Simulation summary

Task: estimate the r2SCAN result for an O atom (bonded to 2 In, 1 Ga and 1 Zn; 3.16 Å from the defect) (the higher in shift of 2 such) at an O vacancy holding one H (charge -1; as H on metal; the missing O was bonded to 1 Ga and 3 Zn; nearest metals Zn at 1.8 Å, Zn at 1.9 Å, Zn at 2.0 Å, Ga at 3.0 Å and In at 3.3 Å) in InGaZnO4 with an amorphous structure (remark: not checked against measurements; a learned potential made the glass; it may ionize in a larger cell; metals trap two of the electrons, and in HSE06 such forms are almost never as stable as charge +1; without the cell's charged background, about 0.2 eV higher per unit of positive charge; with the core hole its sign may differ).
Answer: initial-state O 1s core-level binding energy shift relative to the O average in the defect-free film 0.03 eV and initial-state O 1s core-level binding energy shift relative to the same atom in the defect-free structure -0.09 eV

Q: What does r2SCAN give for an O atom (bonded to 2 In and 2 Zn; 2.75 Å from the defect) at an O vacancy holding one H (charge -1; as H on metal; the missing O was bonded to 2 In and 1 Ga; nearest metals Ga at 1.7 Å, In at 2.1 Å, Zn at 2.7 Å, In at 3.4 Å and Zn at 3.5 Å) in amorphous mixed oxide of indium, gallium and zinc in the atomic proportions 4:2:3 (remark: not checked against measurements; a learned potential made the glass; it may ionize in a larger cell; metals trap two of the electrons, and in HSE06 such forms are almost never as stable as charge +1; includes a lasting rearrangement of the glass; without the cell's charged background, about 0.2 eV higher per unit of positive charge; with the core hole its sign may differ)?
A: The initial-state O 1s core-level binding energy shift relative to the O average in the defect-free film is 0.20 eV and the initial-state O 1s core-level binding energy shift relative to the same atom in the defect-free structure is 0.26 eV.

Task: estimate the r2SCAN result for an O atom (bonded to 1 In, 1 Ga and 2 Zn; 3.91 Å from the defect) at an O vacancy holding two H (charge 0; as two H on metals; the missing O was bonded to 4 In; nearest metals In at 1.9 Å, In at 2.2 Å, In at 2.4 Å, In at 2.4 Å and Ga at 3.4 Å) in amorphous mixed oxide of indium, gallium and zinc in the atomic proportions 3:1:2 (remark: not checked against measurements; a learned potential made the glass; with the core hole its sign may differ).
Answer: initial-state O 1s core-level binding energy shift relative to the O average in the defect-free film -0.07 eV and initial-state O 1s core-level binding energy shift relative to the same atom in the defect-free structure 0.10 eV

Q: What does r2SCAN give for an O atom (bonded to 4 Ga; 3.14 Å from the defect) at an O vacancy holding one H (charge +1; as H on metal; the missing O was bonded to 3 Ga; nearest metals Ga at 1.9 Å, Ga at 2.2 Å, Ga at 2.3 Å, Ga at 3.3 Å and Ga at 3.7 Å) in amorphous Ga2O3 (remark: not checked against measurements; a learned potential made the glass; without the cell's charged background, about 0.2 eV higher per unit of positive charge; with the core hole its sign may differ)?
A: The initial-state O 1s core-level binding energy shift relative to the O average in the defect-free film is 0.62 eV and the initial-state O 1s core-level binding energy shift relative to the same atom in the defect-free structure is -0.04 eV.

Q: What does r2SCAN give for an O atom (bonded to 3 In; 3.16 Å from the defect) at an O vacancy (charge 0; the missing O was bonded to 2 In and 2 Zn; nearest metals In at 1.4 Å, Zn at 2.2 Å, Zn at 2.6 Å, Zn at 2.6 Å and In at 2.7 Å) in amorphous mixed oxide of indium, gallium and zinc in the atomic proportions 5:1:6 (remark: not checked against measurements; a learned potential made the glass; with the core hole its sign may differ)?
A: The initial-state O 1s core-level binding energy shift relative to the O average in the defect-free film is -0.33 eV and the initial-state O 1s core-level binding energy shift relative to the same atom in the defect-free structure is -0.31 eV.

Q: What does r2SCAN give for an O atom (bonded to 2 In and 1 Ga; 3.68 Å from the defect) at interstitial H (charge -1; as a hydroxyl; nearest metals In at 2.5 Å, In at 2.7 Å, Ga at 2.8 Å, In at 2.8 Å and In at 2.9 Å) in amorphous mixed oxide of indium, gallium and zinc in the atomic proportions 2:2:1 (remark: not checked against measurements; a learned potential made the glass; metals trap two of the electrons, and in HSE06 such forms are almost never as stable as charge +1; without the cell's charged background, about 0.2 eV higher per unit of positive charge; with the core hole its sign may differ)?
A: The initial-state O 1s core-level binding energy shift relative to the O average in the defect-free film is -0.64 eV and the initial-state O 1s core-level binding energy shift relative to the same atom in the defect-free structure is 0.05 eV.

Task: estimate the r2SCAN result for an O atom (bonded to 2 In and 2 Ga; 3.21 Å from the defect) at interstitial H (charge -1; as a hydroxyl; nearest metals Ga at 2.3 Å, Ga at 2.5 Å, In at 2.7 Å, Ga at 2.9 Å and In at 3.1 Å) in non-crystalline In-Ga oxide of metal composition In:Ga = 1:2 (remark: not checked against measurements; a learned potential made the glass; metals trap two of the electrons, and in HSE06 such forms are almost never as stable as charge +1; without the cell's charged background, about 0.2 eV higher per unit of positive charge; with the core hole its sign may differ).
Answer: initial-state O 1s core-level binding energy shift relative to the O average in the defect-free film 0.16 eV and initial-state O 1s core-level binding energy shift relative to the same atom in the defect-free structure 0.20 eV

Task: estimate the r2SCAN result for an O atom (bonded to 2 Ga and 2 Zn; 2.74 Å from the defect) at an O vacancy (charge 0; the missing O was bonded to 1 In, 1 Ga and 2 Zn; nearest metals Ga at 1.7 Å, Zn at 1.7 Å, Zn at 1.9 Å, In at 2.8 Å and Ga at 3.5 Å) in amorphous mixed oxide of indium, gallium and zinc in the atomic proportions 1:3:6 (remark: not checked against measurements; a learned potential made the glass; with the core hole its sign may differ).
Answer: initial-state O 1s core-level binding energy shift relative to the O average in the defect-free film 0.40 eV and initial-state O 1s core-level binding energy shift relative to the same atom in the defect-free structure -0.12 eV

Task: estimate the r2SCAN result for an O atom (bonded to 1 In and 2 Zn; 2.71 Å from the defect) at an O vacancy holding two H (charge +2; as one H on metal and a hydroxyl; the missing O was bonded to 2 In and 2 Zn; nearest metals Zn at 1.8 Å, In at 2.1 Å, In at 2.4 Å, Zn at 3.0 Å and Ga at 3.4 Å) in amorphous mixed oxide of indium, gallium and zinc in the atomic proportions 1:1:2 (remark: not checked against measurements; a learned potential made the glass; without the cell's charged background, about 0.2 eV higher per unit of positive charge; with the core hole its sign may differ).
Answer: initial-state O 1s core-level binding energy shift relative to the O average in the defect-free film -0.69 eV and initial-state O 1s core-level binding energy shift relative to the same atom in the defect-free structure -0.02 eV

Task: estimate the r2SCAN result for an O atom (bonded to 3 In and 1 Ga; 3.58 Å from the defect) at an O vacancy (charge 0; the missing O was bonded to 3 In; nearest metals In at 1.9 Å, In at 1.9 Å, In at 2.0 Å, Ga at 3.5 Å and In at 3.8 Å) in amorphous mixed oxide of indium, gallium and zinc in the atomic proportions 3:1:1 (remark: not checked against measurements; a learned potential made the glass; with the core hole its sign may differ).
Answer: initial-state O 1s core-level binding energy shift relative to the O average in the defect-free film 0.27 eV and initial-state O 1s core-level binding energy shift relative to the same atom in the defect-free structure -0.04 eV

Task: estimate the r2SCAN result for an O atom (neighbours Zn at 1.91 Å (which has 3 O), Zn at 1.94 Å (3 O), Zn at 1.95 Å (5 O), Zn at 1.95 Å (4 O); 2.49 Å from the defect) at an O vacancy holding one H (charge -1; as H on metal; the missing O was bonded to 4 Zn; nearest metals Zn at 1.4 Å, Zn at 1.6 Å, Zn at 1.8 Å, Zn at 2.2 Å and Zn at 3.6 Å) in amorphous Ga-Zn oxide (Ga:Zn = 1:5) (remark: not checked against measurements; a learned potential made the glass; metals trap two of the electrons, and in HSE06 such forms are almost never as stable as charge +1; without the cell's charged background, about 0.2 eV higher per unit of positive charge; with the core hole its sign may differ).
Answer: initial-state O 1s core-level binding energy shift relative to the O average in the defect-free film -0.32 eV and initial-state O 1s core-level binding energy shift relative to the same atom in the defect-free structure -0.72 eV

Task: estimate the r2SCAN result for an O atom (bonded to 2 Ga and 1 Zn; 2.83 Å from the defect) at interstitial H (charge -1; as a hydroxyl; nearest metals Ga at 2.4 Å, Zn at 2.5 Å, In at 3.1 Å, Ga at 3.4 Å and Zn at 3.7 Å) in amorphous mixed oxide of indium, gallium and zinc in the atomic proportions 1:3:2 (remark: not checked against measurements; a learned potential made the glass; it may ionize in a larger cell; metals trap two of the electrons, and in HSE06 such forms are almost never as stable as charge +1; without the cell's charged background, about 0.2 eV higher per unit of positive charge; with the core hole its sign may differ).
Answer: initial-state O 1s core-level binding energy shift relative to the O average in the defect-free film -0.36 eV and initial-state O 1s core-level binding energy shift relative to the same atom in the defect-free structure -0.11 eV

Q: What does r2SCAN give for an O atom (neighbours Ga at 1.88 Å (which has 3 O), In at 2.12 Å (6 O), In at 2.17 Å (6 O); 3.1 Å from the defect) at an O vacancy (charge 0; the missing O was bonded to 1 In and 2 Ga; nearest metals Ga at 1.5 Å, Ga at 1.6 Å, In at 2.3 Å, In at 3.5 Å and Ga at 3.6 Å) in amorphous In-Ga oxide (In:Ga = 1:1) (remark: not checked against measurements; a learned potential made the glass; includes a lasting rearrangement of the glass; with the core hole its sign may differ)?
A: The initial-state O 1s core-level binding energy shift relative to the O average in the defect-free film is -0.22 eV and the initial-state O 1s core-level binding energy shift relative to the same atom in the defect-free structure is -0.26 eV.

Q: What does r2SCAN give for an O atom (bonded to 2 In and 2 Ga; 3.51 Å from the defect) at interstitial H (charge +1; as a hydroxyl; nearest metals In at 2.5 Å, Ga at 2.7 Å, In at 2.7 Å, In at 2.9 Å and Ga at 2.9 Å) in amorphous mixed oxide of indium, gallium and zinc in the atomic proportions 2:1:2 (remark: not checked against measurements; a learned potential made the glass; without the cell's charged background, about 0.2 eV higher per unit of positive charge; with the core hole its sign may differ)?
A: The initial-state O 1s core-level binding energy shift relative to the O average in the defect-free film is 0.33 eV and the initial-state O 1s core-level binding energy shift relative to the same atom in the defect-free structure is 0.21 eV.

Q: What does r2SCAN give for an O atom (bonded to 1 In and 2 Ga; 2.61 Å from the defect) at an O vacancy (charge 0; the missing O was bonded to 3 Ga; nearest metals Ga at 1.5 Å, Ga at 1.8 Å, Ga at 2.1 Å, Ga at 3.2 Å and Ga at 3.5 Å) in non-crystalline In-Ga oxide of metal composition In:Ga = 1:5 (remark: not checked against measurements; a learned potential made the glass; with the core hole its sign may differ)?
A: The initial-state O 1s core-level binding energy shift relative to the O average in the defect-free film is -0.15 eV and the initial-state O 1s core-level binding energy shift relative to the same atom in the defect-free structure is 0.10 eV.

Task: estimate the PBEsol on HSE06 geometries result for the model's only O atom bonded to two Hf and one Si in the amorphous SiO2 on the channel's lower face in a stack of Hf0.5Zr0.5O2 on SiO2/Si(001) (remark: atoms' shifts narrowly missed their lab check; one small model of the interface; includes this model's interface dipole).
Answer: initial-state O 1s binding-energy shift (relative to the mean line inside the amorphous SiO2 on the channel's upper face) 0.41 eV

Q: What does r2SCAN give for an O atom (bonded to 3 Ga; 2.78 Å from the defect) at an O vacancy holding one H (charge -1; as H on metal; the missing O was bonded to 3 Ga; nearest metals Ga at 1.5 Å, Ga at 1.7 Å, Ga at 1.9 Å, Ga at 3.3 Å and Ga at 3.5 Å) in amorphous Ga-Zn oxide (Ga:Zn = 5:1) (remark: not checked against measurements; a learned potential made the glass; metals trap two of the electrons, and in HSE06 such forms are almost never as stable as charge +1; without the cell's charged background, about 0.2 eV higher per unit of positive charge; with the core hole its sign may differ)?
A: The initial-state O 1s core-level binding energy shift relative to the O average in the defect-free film is -0.11 eV and the initial-state O 1s core-level binding energy shift relative to the same atom in the defect-free structure is -0.13 eV.

Task: estimate the PBEsol on HSE06 geometries result for the model's only O atom bonded to four Zn in the amorphous InGa3Zn2O8 in a stack of amorphous HfO2/amorphous InGa3Zn2O8 heterostructure (remark: atoms' shifts narrowly missed their lab check; one small model of the interface).
Answer: O 1s binding energy shift without final-state screening, with zero at the mean line inside the amorphous InGa3Zn2O8 film -0.29 eV

Task: estimate the r2SCAN result for an O atom (bonded to 1 In and 3 Zn; 1.85 Å from the defect) at interstitial H (charge -1; as a hydroxyl; nearest metals Zn at 2.2 Å, Zn at 2.4 Å, Zn at 2.4 Å, In at 2.6 Å and Zn at 2.7 Å) in non-crystalline In-Zn oxide of metal composition In:Zn = 1:3 (remark: not checked against measurements; a learned potential made the glass; it may ionize in a larger cell; metals trap two of the electrons, and in HSE06 such forms are almost never as stable as charge +1; includes a lasting rearrangement of the glass; without the cell's charged background, about 0.2 eV higher per unit of positive charge; with the core hole its sign may differ).
Answer: initial-state O 1s core-level binding energy shift relative to the O average in the defect-free film -0.01 eV and initial-state O 1s core-level binding energy shift relative to the same atom in the defect-free structure 0.34 eV

Q: What does r2SCAN give for an O atom (bonded to 4 In; 3.67 Å from the defect) at an O vacancy holding one H (charge +1; as H on metal; the missing O was bonded to 3 In and 1 Zn; nearest metals Zn at 2.2 Å, In at 2.2 Å, In at 2.3 Å, In at 2.3 Å and Zn at 3.4 Å) in non-crystalline In-Zn oxide of metal composition In:Zn = 2:1 (remark: not checked against measurements; a learned potential made the glass; without the cell's charged background, about 0.2 eV higher per unit of positive charge; with the core hole its sign may differ)?
A: The initial-state O 1s core-level binding energy shift relative to the O average in the defect-free film is 0.06 eV and the initial-state O 1s core-level binding energy shift relative to the same atom in the defect-free structure is 0.27 eV.

Q: What does r2SCAN give for an O atom (bonded to 2 In and 1 Ga; 2.46 Å from the defect) at interstitial H (charge -1; as a hydroxyl; nearest metals Zn at 2.4 Å, Zn at 2.5 Å, In at 2.6 Å, In at 2.8 Å and In at 3.0 Å) in amorphous mixed oxide of indium, gallium and zinc in the atomic proportions 2:1:1 (remark: not checked against measurements; a learned potential made the glass; metals trap two of the electrons, and in HSE06 such forms are almost never as stable as charge +1; without the cell's charged background, about 0.2 eV higher per unit of positive charge; with the core hole its sign may differ)?
A: The initial-state O 1s core-level binding energy shift relative to the O average in the defect-free film is -0.44 eV and the initial-state O 1s core-level binding energy shift relative to the same atom in the defect-free structure is -0.18 eV.